Au3Ag2In3 (space group P6_3/mcm), (10-11)-oriented surface, 11.0 Å film / WC / WF: 4.4 eV